First-principles data

Formula	Space group	Case	Functional	Remark	Result
Rh1 V8	I4/mmm	Fe atom occupying a vanadium lattice site (Fe_V) (next to 8 V), 1 in 24	DFT (PBEsol)	-	DOS near E_F (about ±0.4 eV) 1.005 states/eV per atom
In1 Sb2 Se1	-	2D slab	TM	-	DOS near E_F (about ±0.4 eV) 0.420 states/eV per atom
C2 N2 Nb3 Ti1	I4/mmm	neutral N self-interstitial (N_i), 32-atom cell	DFT (r2SCAN)	-	DOS near E_F (about ±0.4 eV) 0.364 states/eV per atom
Ti3Se5	P-1	P substituting for Se (site 3 of 5), 1 in 20	GFN1-xTB (tight binding)	-	DOS near E_F (about ±0.4 eV) 2.429 states/eV per atom
Hf3 Se1	Cmcm	Sn atom occupying a Hf lattice site (Sn_Hf) (15-fold site), 1 in 18	TM	-	DOS near E_F (about ±0.4 eV) 0.653 states/eV per atom
Co1 Cr2	I4/mmm	-	DFT (PBEsol)	-	DOS near E_F (about ±0.4 eV) 0.957 states/eV per atom
Ca1 Cu2 Ga3	P6/mmm	neutral vacancy on the Cu sublattice (V_Cu), 36-atom cell	HISS	-	DOS near E_F (about ±0.4 eV) 0.220 states/eV per atom
TaW3S3Se5	Pm	neutral S vacancy (site 1 of 3), 24-atom cell	rVV10	-	DOS near E_F (about ±0.4 eV) 0.236 states/eV per atom
Hf3 S2 Se3 Te1	Cm	neutral Te self-interstitial (Te_i), 27-atom cell	rVV10	-	DOS near E_F (about ±0.4 eV) 0.106 states/eV per atom
Ga2 Ni1 Sc1	Cmcm	-	HISS	-	DOS near E_F (about ±0.4 eV) 0.293 states/eV per atom
ordered Hf0.25Ti0.75Si	Pmc2_1	-	mBEEF	-	DOS near E_F (about ±0.4 eV) 0.355 states/eV per atom
In3 O2 Sc9	P-3m1	Br atom occupying an O lattice site (Br_O), 1 in 4	DFT (PBEsol)	-	DOS near E_F (about ±0.4 eV) 0.895 states/eV per atom
MgCu8In3	P3m1	Si substituting for In (next to 12 Cu, 3 In and 1 Mg), 1 in 9	hybrid DFT (HSE06)	-	DOS near E_F (about ±0.4 eV) 0.177 states/eV per atom
Sc5 Si3	P6_3/mcm	Sn atom occupying a Sc lattice site (Sn_Sc) (15-fold site), 1 in 20	DFT (PBEsol)	-	DOS near E_F (about ±0.4 eV) 0.665 states/eV per atom
ordered LaCuGe0.5Sn0.5	P-6m2	-	DFT (PBEsol)	-	DOS near E_F (about ±0.4 eV) 0.500 states/eV per atom
Ca2 Ga1 Zn7	P-4m2	Au atom occupying a Zn lattice site (Au_Zn) (site 2 of 5), 14.3% Au	DFT (PBEsol)	-	DOS near E_F (about ±0.4 eV) 0.420 states/eV per atom
ZrPd2Sb	P63/mmc	As substituting for Sb, 1 in 8	vdW-DF3-opt2	-	DOS near E_F (about ±0.4 eV) 0.570 states/eV per atom
P4 Rh6 Yb1	P3	-	DFT (PBEsol)	-	DOS near E_F (about ±0.4 eV) 1.644 states/eV per atom
B4 Ir3 Rh3 Sc2	P2/m	-	DFT (PBEsol)	-	DOS near E_F (about ±0.4 eV) 0.422 states/eV per atom
Au2 In1 Zn2	P4/mbm	neutral Au-on-In antisite defect (Au_In), 30-atom cell	hybrid DFT (HSE06)	-	DOS near E_F (about ±0.4 eV) 0.249 states/eV per atom
Mo5 Nb6 Pt1	C2/m	neutral Nb-on-Mo antisite defect (Nb_Mo) (site 3 of 3), 24-atom cell	hybrid DFT (HSE06)	-	DOS near E_F (about ±0.4 eV) 0.463 states/eV per atom
LaMn4Al8	C2/m	Ge substituting for Al (10-fold site), 1 in 16	HSE12s	not the ground state	DOS near E_F (about ±0.4 eV) 0.338 states/eV per atom; spin polarization ratio near the Fermi energy -25.02 %; total spin magnetic moment of the cell 30.56 μB; largest atomic spin magnetic moment 4.245 μB
BaPdSiGe2	I4mm	Sn substituting for Ge, 1 in 10	hybrid DFT (HSE06)	-	DOS near E_F (about ±0.4 eV) 0.300 states/eV per atom
Ca5 Pb3	P6_3/mcm	-	optB88-vdW	-	DOS near E_F (about ±0.4 eV) 0.682 states/eV per atom